DFT results

## Sc8B8N3Cl (R3m)
DFT (r2SCAN) results
magnetization M: 0.00 μ_B/atom